{"formula": "SnGe6SeS4Te2", "sg": "Imm2", "xc": "PBEsol", "remark": "doubtful: the cell and its end members may not have kept one structure", "ΔE_mix vs. Imm2 SnGe6Se5Te2 and Imm2 SnGe6S5Te2 [meV atom⁻¹]": 8.117}